formula; case; functional; remark; transition level above valence band of Si (0/-1) [eV]
interstitial Cl near the interface of HfO2/SiO2 on Si(001) (model 2); 1.7 Å into the amorphous SiO2 from interface 4, the lower (001) face of Si against SiO2, bonded to 1 Si at charge +1, bonded to 1 Hf + 1 Si at charge -1; TASK; "one site in one model; its rebonding leaves an atom further out short of a bond; its depth differs with its charge; the same calculation in HSE06 missed its lab check"; 0.85
interstitial O near the SiO2/Si(111) interface; 2.9 Å deep in a-SiO2 from interface 1, 1 O + 1 Si bonded in charge state 0, 2 Si bonded in charge state -2; DFT-r2SCAN; "one site in one model; a metastable level in HSE06; the same calculation in HSE06 missed its lab check"; 0.08